| Compound | Symmetry | System | Functional | Remark | Surface energy [J m-2] |
|---|---|---|---|---|---|
| FeCo3Pd3 | Imm2 | (100) surface, 5.3 Å film | GGA-PBEsol | - | 2.28 |
| Ta7Ni6 | R-3m | (10-11) surface, 12.5 Å film | HSE | doubtful: it includes the strain energy of another functional's geometry | 2.97 |
| In5NP2Sb2(11-20) surface | R3m | thickness t = 6.3 Å | rev-vdW-DF2 | doubtful: it includes the strain energy of another functional's geometry | 0.46 |
| Cd5S3Te2 | Imm2 | (100) surface, 8.6 Å film | GGA-PBEsol | - | 0.31 |
| CeScSb | I4/mmm | (001) surface, 8.1 Å film | r²SCAN | doubtful: it includes the strain energy of another functional's geometry | 0.65 |
| intermetallic Ni7In3(100) surface | C2/m | thickness t = 13.0 Å | GGA-PBEsol | - | 1.58 |
| Cr3Si4 | I4/mmm | (110) surface, 10.7 Å film | r²SCAN | - | 1.93 |
| HfNiGe2 (hafnium nickel germanide) | P4/nmm | (100) face, thickness t = 3.8 Å | GGA-PBEsol | - | 1.70 |
| γ-CuBe(110) surface | - | thickness t = 15.1 Å | r2SCAN+D4 | doubtful: it includes the strain energy of another functional's geometry | 2.22 |
| MoMnAs (molybdenum manganese arsenide) | F-43m | (110) face, thickness t = 9.9 Å | PET-OMat-S (machine-learned potential) | - | 1.82 |
| Ag3Sn | P63/mmc | (0001) surface, 9.5 Å film | HSE | doubtful: it includes the strain energy of another functional's geometry | 0.62 |
| intermetallic ScZr2Rh4Zn(11-20) surface | R-3m | thickness t = 9.0 Å | GGA-PBEsol | - | 1.79 |
| AgLaOSe(100) surface | P4/nmm | thickness t = 4.1 Å | HISS | doubtful: it includes the strain energy of another functional's geometry | 0.71 |
| intermetallic RhNi4(110) surface | I4/m | thickness t = 4.0 Å | GGA-PBEsol | - | 2.80 |
| BaIrAs2 | Cmcm | (001) surface, 11.3 Å film | GGA-PBEsol | - | 0.78 |
| AuCrTe2 (gold chromium telluride) | R-3m | (11-20) face, thickness t = 3.9 Å | r2SCAN+rVV10 | doubtful: it includes the strain energy of another functional's geometry | 0.52 |
| LaRu2P2 (lanthanum ruthenium phosphide) | I4/mmm | (101) face, thickness t = 7.5 Å | PET-OMat-S (machine-learned potential) | - | 1.47 |
| LiAuH2 | R-3m | (10-10) surface, 9.1 Å film | LDA | doubtful: it includes the strain energy of another functional's geometry | 0.68 |
| BaCuBiAs (barium copper bismuth arsenide) | P4/nmm | (100) face, thickness t = 8.7 Å | HSE | doubtful: it includes the strain energy of another functional's geometry | 0.42 |
| SrPdSb (strontium palladium antimonide) | P-6m2 | (11-20) face, thickness t = 11.3 Å | HSE | doubtful: it includes the strain energy of another functional's geometry | 0.88 |
| ordered Ta0.8Nb0.2C(001) surface | I4/m | thickness t = 8.9 Å | SevenNet-l3i5 (machine-learned potential) | - | 1.51 |
| Cd3HgO4 | Pmn21 | (010) surface, 12.7 Å film | LDA | doubtful: it includes the strain energy of another functional's geometry | 0.92 |
| hexagonal gadolinium oxysulphide(10-11) surface | P-3m1 | thickness t = 5.9 Å | PBEsol+SOC | - | 1.62 |
| La5As4Bi(11-20) surface | R-3m | thickness t = 6.5 Å | GGA-PBEsol | - | 1.20 |